Simulation summary

| crystal | symmetry | system | theory | remark | result |
|---|---|---|---|---|---|
| Sc-doped wurtzite AlN with Sc on 33.3% of cation sites | - | (0001) film at 0% biaxial strain, one quasi-random Al32Sc16N48 cell | r2SCAN+rVV10 | this method missed its lab check | kt2 (electromechanical coupling) 21.0 % |
| a 5-atom Nb cluster on monolayer MoS2 | - | unreacted with the surface | rev-vdW-DF2 | the same calculation in r2SCAN+rVV10 missed its lab check; rests on an intact structure that is metastable against reacting with the surface | energy of the heaped or upright form less the flat-lying form -1.34 eV |
| amorphous SiO2 surface bearing 4.1 OH groups per nm² | - | reaction [C2F3O2]* + MoO2Cl2 → Cl* + [C2F3O2]MoO2Cl at a full inhibitor layer of CF3COOH (bound by CF3COOH + OH* → C2O2F3* + H2O; 3.4 per nm²), 1.45 nm² cell, gas at 10 Pa | transition-state theory on rev-vdW-DF2//r2SCAN+rVV10 | not checked against measurements; one patch of a glass that a learned potential made; the slab has a lower form; with estimated vibrations | log10 of net reaction events per site per second at 250 °C, disregarding competing reactions -15.4; log10 of net reaction events per site per second at 400 °C, disregarding competing reactions -12.2; log10 of net reaction events per site per second at 550 °C, disregarding competing reactions -10.1 |
| Si(100)(2×1) with two Br atoms per dimer (one on each Si) | - | etch step (*Si)2(*SiBr)SiBr + HCl(g) → (*Si)2SiBrCl + *SiHBr (HCl breaking the Si-Si dimer bond), 1.18 nm² cell | rev-vdW-DF2//r2SCAN+rVV10 | not checked against measurements | E_ads = E(surface + reactant) − E(surface) − E(reactant) -0.18 eV; reaction energy from separated reactants to product 0.40 eV |
| amorphous In-Ga-Zn oxide (In:Ga:Zn = 1:4:1) | - | O atom (neighbours Ga at 1.84 Å (which has 3 O), Ga at 1.84 Å (4 O), Ga at 2.06 Å (5 O); 2.89 Å from the defect) at an O vacancy (charge +1; the missing O was bonded to 1 In and 2 Ga; nearest metals Ga at 1.5 Å, Ga at 1.8 Å, In at 2.2 Å, Ga at 3.4 Å and In at 3.4 Å) | DFT (r2SCAN) | not checked against measurements; a learned potential made the glass; this form is never the stable one in HSE06 | contact hyperfine parameter for O-17 -48.0 MHz; smallest-magnitude principal value of the ¹⁷O hyperfine tensor -38.0 MHz; ¹⁷O hyperfine principal value (intermediate in magnitude) -38.7 MHz; largest-magnitude principal value of the ¹⁷O hyperfine tensor -67.4 MHz |
| Ti substituting for Co at the coincidence interface of Si-terminated CoSi2(111) with β-Si3N4(0001) | - | substituting on the most open Co site, one solute atom per 0.49 nm², matched at 4:1 surface cells, rotated by 0°, Si3N4 strained by -1.2% and -1.2% | DFT (r2SCAN) | not checked against measurements; an idealized interface, with no sites tried inside the Si3N4 | solute segregation energy, referenced to a substitutional site in bulk CoSi2 (negative values favour segregation) -0.56 eV |
| underdense amorphous InGaZnO4 of density 5.24 g/cm³ | - | O atom (bonded to 2 In and 2 Zn; 3.39 Å from the defect) at interstitial H (charge +1; as a hydroxyl; nearest metals Ga at 2.5 Å, Ga at 2.6 Å, Zn at 2.6 Å, In at 2.7 Å and Ga at 2.9 Å) | DFT (r2SCAN) | not checked against measurements; a learned potential made the glass; without the cell's charged background, about 0.2 eV higher per unit of positive charge; with the core hole its sign may differ | initial-state O 1s core-level binding energy shift relative to the O average in the defect-free film -0.33 eV; initial-state chemical shift of the O 1s XPS binding energy from the same atom's defect-free value -0.03 eV |
| GaEt3 adsorbed on bare TiN(111), ending in Ti | - | coverage 1.08 per nm², reacted: split into GaC2H5 (on Ti), 2 × C2H2 (on Ti) and 6 × H (on Ti), 2 Ga-C and 6 C-H bonds opened | vdW-DF2 | the same calculation in r2SCAN+rVV10 missed its lab check; other products may be lower | E_ads for reactive adsorption from the gas phase (negative if exothermic) -9.49 eV |
| amorphous In-Ga-Zn oxide (In:Ga:Zn = 1:1:2) | - | O atom (bonded to 1 Ga and 2 Zn at 1.81 to 1.93 Å), defect-free, quenched sample 5 | DFT (r2SCAN) | such values missed their lab check; a learned potential made the glass | nuclear quadrupole coupling constant C_Q of ¹⁷O 3.63 MHz; η_Q 0.82 |
| a free-standing (101) film of 8 cation layers cut from polar orthorhombic (Pca21) ZrO2 | - | polar axis c, with 2 H2O taken up on each face and 1 × (H⁺ taken off on the positive face and H⁺ added on the negative face) per 37 Å² cell | r2SCAN+rVV10 | not checked against measurements; sensitive to the arrangement of H; the k-mesh can miss a band edge | electron affinity of the P+ face measured from the bulk E_C 2.30 eV; EA (bulk band edge, negative polar face) 1.29 eV |
| an O vacancy with added N near the interface of amorphous HfO2 on amorphous InGaZn4O7 | - | 1.0 Å into the amorphous HfO2 from interface 1 | TASK | one site in one model; a metastable level in HSE06; the same calculation in HSE06 missed its lab check | 0/-1 CTL referenced to the VBM of amorphous InGaZn4O7 1.24 eV |
| wurtzite GaN | P63mc | Mn on Ga's site, charge +2, spin 1, about C3v symmetry | PBEsol on HSE06 geometries | - | total spin population on the Ga atoms 0.13 electrons; total spin population on the Mn atoms 1.78 electrons; total spin population on the N atoms 0.09 electrons |
| CuAu-I ordered GaInAs2 | P-4m2, No. 115 | indium-site silicon, an ordered alloy, in its lowest form at each charge | DD-r2SCAN | not checked against measurements | lowest eigenvalue of the elastic dipole tensor in charge state +1, with the Fermi level at the VBM (positive for lattice expansion) -8.3 eV; second-largest principal value of the elastic dipole tensor P_ij at q = +1 with the Fermi level at the valence band edge (positive sign for expansion) -4.1 eV; largest elastic dipole eigenvalue at charge +1, Fermi energy at the valence-band maximum (positive if the lattice expands) -4.1 eV |
| atomic N adsorbed on amorphous Si3N4 with 4.3 NH2 and 4.3 NH per nm² | - | coverage 0.86 per nm² | r2SCAN+rVV10 | one small patch, and a learned potential made the glass; the surface is metastable, as it has a lower form; a bond of the surface opens | E_def(surface) 2.72 eV; interaction energy between the distorted adsorbate and distorted surface -5.73 eV; adsorption energy contribution from nonlocal vdW correlation -0.07 eV; ΔZPVE upon adsorption 0.11 eV; highest harmonic vibrational frequency of the adsorbate 1285 cm^-1 |
| Si–C bond cleavage by aqueous HF2⁻ in the low-k organosilicate cluster model SiF3-CH3 | - | 6 further explicit waters, etchant at 1 mol/L, associative path | LC-ωPBE-D3(BJ)/SMD//B3LYP-D4 | this method missed its lab check | G_rel of the reactant complex (RC) at 25 °C, with the infinitely separated reactants set to zero 34.3 kJ mol⁻¹; relative Gibbs energy of intermediate 1 (adduct, 25 °C, separated reactants = 0) 7.9 kJ mol⁻¹; Gibbs free energy ΔG at 25 °C of the second transition state, in which the Si–F bond forms and hydrogen is transferred, referenced to infinitely separated reactants 37.9 kJ mol⁻¹; G_rel of intermediate 2 (adduct, 25 °C, reference: reactants at infinite separation) 26.7 kJ mol⁻¹; Gibbs energy of the third transition state relative to the separated reactants (Si-C breaks and H transfer, 25 °C) 116.3 kJ/mol; free energy of the product complex with respect to the isolated reactants at 25 °C -88.0 kJ mol⁻¹ |
| reaction Ir(C2H4)2Cp(g) + 18 HCOOH(g) → Ir(s) + 27 CO(g) + 31/2 H2(g) + 9 H2O(g) | - | - | ωB97M-V with measured sublimation enthalpies | this method missed its lab check | reaction enthalpy at 298 K 16.21 eV |
| NiAl(110) surface carrying 17.3 adsorbed chlorine atoms per nm², with no adsorbates beforehand | - | 0.92 nm² cell | r2SCAN+rVV10 | a rebuilt layer, which a real surface needn't reach | mean net atomic charge (Bader) before modification, surface Al that gains 1 added Cl neighbors 1.51 e; final-state mean Bader charge of surface aluminum bonded to 1 added Cl 1.95 e; d_bb(Al–Ni), mean over intact back bonds, before modification, surface Al bonded to 1 added Cl 2.509 Å; final mean length of surviving Al–Ni back bonds at surface Al coordinated by 1 added Cl 2.478 Å |
| amorphous Al2O3 bearing 7.2 OH groups per square nanometer | - | surface O atom (bonded to 3 Al, and to Hf of the adsorbate; 1.7 Å below the adsorbate-free surface's top heavy atom) beside intact adsorbed HfBr4, coverage 0.90 per nm² | PBEsol ΔSCF on r2SCAN+rVV10 geometries | its lab check passed, but had no case like this; one small patch, and a learned potential made the glass; the surface is metastable, as it has a lower form; a bond of the surface opens | BE(O 1s) relative to E_vac of the surface prior to adsorption (single-line experimental calibration) 535.99 eV; ΔE_B(O 1s) relative to the substrate line -0.05 eV |
| Si–N bond cleavage by F⁻ in the silicon nitride cluster model Si(NHSiH3)2F-NHSiH3 in aqueous solution | - | 3 further explicit waters, etchant at 1 mol/L, associative path | r2SCAN-D4/SMD//B3LYP-D4 | this method missed its lab check | G_rel of the reactant complex (RC) at 25 °C, with the infinitely separated reactants set to zero 19.1 kJ mol⁻¹; free energy of TS1 (Si–O formation with H transfer) relative to the isolated reactants at 25 °C 60.2 kJ mol⁻¹; relative Gibbs energy of intermediate 1 (adduct, 25 °C, separated reactants = 0) 31.9 kJ mol⁻¹; relative Gibbs energy of TS2 (2 H transfers, 25 °C, separated reactants = 0) 55.0 kJ mol⁻¹; G_rel of intermediate 2 (adduct, 25 °C, reference: reactants at infinite separation) 25.3 kJ mol⁻¹; free-energy change at 25 °C on going from the isolated reactants to the third transition state (formation of the Si-F bond) 72.7 kJ mol⁻¹ |
| AlN(0001) with a mixed 3:1 NH2:NH3 termination, one group on every top Al atom | - | tetraisopropoxohafnium adsorbed, 1.00 nm² cell | transition-state theory on ωB97M-V//r2SCAN+rVV10 | not checked against measurements; crowded by its periodic images; the polar slab has an unscreened field | Arrhenius parameter E_a of molecular desorption at 250 °C 1.47 eV; log10 of the rate coefficient for molecular desorption in s⁻¹ at 150 °C 3.2; log10 of the rate coefficient for molecular desorption in s⁻¹ at 250 °C 6.6; log10 of the rate coefficient for molecular desorption in s⁻¹ at 350 °C 8.9; log10 of the rate coefficient for molecular desorption in s⁻¹ at 450 °C 10.5 |
| O vacancy near the amorphous SiO2/amorphous InGaZnO4 interface | - | 4.2 Å into the amorphous InGaZnO4 from interface 1, at a site bonded to 1 Ga + 2 In | DFT (r2SCAN) | one site in one model; a nearby site is lower; a lower state of another sort isn't counted; not converged with the cell's size; a lower structure may be missing; the same calculation in HSE06 missed its lab check | disproportionation energy U_eff for 2 D^q → D^(q+1) + D^(q−1), q = +1 -0.45 eV |
| gas-phase reaction ZnCl2 + HF → ZnFCl + HCl | - | - | transition-state theory on ωB97M(2)//PBE0-D3(BJ) | not checked against measurements; the saddle lies below the separated products; the barrier from the reactants' complex may be much higher | lg(k′/s⁻¹) at 200 °C and 100 Pa coreactant partial pressure, pseudo-first-order 0.0; lg(k′/s⁻¹) at 300 °C and 100 Pa coreactant partial pressure, pseudo-first-order 0.7; lg(k′/s⁻¹) at 400 °C and 100 Pa coreactant partial pressure, pseudo-first-order 1.2 |
| the gas-phase dissociative ionization e⁻ + WOCl4(NCMe) → WOCl4 + MeCN⁺ + 2 e⁻ | - | NCMe: acetonitrile | B2GP-PLYP-D3(BJ)//ωB97X-D3(BJ) | not checked against measurements | thermochemical threshold E_th(0 K) 12.85 eV |
| 8-formula-unit cell of α-PbO2-phase TiO2 containing 2 Ga and 1 W in place of Ti atoms | - | lowest arrangement found, stress-free | DFT (PBEsol) | the same calculation in r2SCAN+rVV10 missed its lab check; these methods wrongly put other TiO2 phases below rutile; the α-PbO2-type cell's phonons weren't tested | total energy referenced to the rutile polymorph -30.3 meV per formula unit |
| the reaction NH3* + I* → NH2* + HI* on Si-terminated TiSi(210) (axes b < c < a) | - | - | r2SCAN+rVV10//rev-vdW-DF2 | not checked against measurements | ΔE_r (each adsorbed species calculated separately) 1.47 eV |
| vapor-phase conversion of TiF4 and Al(C2H5)3 into Ti(C2H5)F3 and Al(C2H5)2F by exchange of ligands | - | - | ωB97X-D3(BJ) | - | ΔS_TS (298 K, 1 bar, singlet, step 2 of 2, vs. separated reactants) -174.1 J/(mol K); ΔZPVE (TS minus isolated reactants, singlet PES, step 2 of 2) 6.2 kJ mol⁻¹ |
| a-In-Ga-O (cation ratio In:Ga = 1:5) | - | In atom (bonded to 6 O at 2.09 to 2.54 Å), defect-free, quenched sample 1 | LAK on r2SCAN geometries | such values missed their lab check, which had only other elements; a learned potential made the glass; the sign means little, as η is near 1 | QCC C_Q for In-115 -166 MHz |
| dissociation of adsorbed MoOF3 into adsorbed MoF3 and O on Mo(321) | - | - | harmonic transition-state theory on RPBE//rev-vdW-DF2 | - | log10 of the rate constant of the forward reaction in s⁻¹ at 200 °C 8.8; log10 of the rate constant of the forward reaction in s⁻¹ at 300 °C 9.6; log10 of the rate constant of the forward reaction in s⁻¹ at 400 °C 10.1; base-10 logarithm of the per-site reverse rate constant in s⁻¹ at 300 °C and unit coverages 5.0 |
| decomposition of *P2 to 2 *P over tetragonal MoSi2(112) with silicon termination | - | - | RPBE//rev-vdW-DF2 | the surface itself rearranges | intrinsic activation energy of the surface step, from the adsorbed reactant 0.40 eV |
| free pair of neutral nitrogen and gallium atoms | - | lowest electronic state found, head-on collision, by centre-of-mass energy | scalar-relativistic LDA | not checked against measurements | closest-approach distance at 1 eV 1.337 Å; closest-approach distance at 3 eV 1.277 Å; closest-approach distance at 10 eV 1.152 Å; closest-approach distance at 30 eV 0.982 Å; closest-approach distance at 100 eV 0.753 Å; closest-approach distance at 300 eV 0.556 Å |
| gas-phase reaction BFCl2 → BFCl + Cl | - | - | a collision-limit estimate on CCSD(T)//PBE0-D3(BJ) | not checked against measurements | upper-limit estimate of log10(k_∞ / s⁻¹) at T = 200 °C -37.6; upper-limit estimate of log10(k_∞ / s⁻¹) at T = 300 °C -28.0; upper-limit estimate of log10(k_∞ / s⁻¹) at T = 400 °C -21.3 |
| reaction Ru(acac)3(g) + 24 N2O(g) → Ru(s) + 15 CO2(g) + 21/2 H2(g) + 24 N2(g) | - | acac: acetylacetonate | optB88-vdW//rev-vdW-DF2 | this method missed its lab check, putting depositions too far uphill | ΔE_elec of reaction -54.27 eV; Gibbs free energy of reaction at 200 °C and 1 bar partial pressure of each gas -73.49 eV; Gibbs free energy of reaction at 300 °C and 1 bar partial pressure of each gas -76.84 eV; Gibbs free energy of reaction at 400 °C and 1 bar partial pressure of each gas -80.25 eV |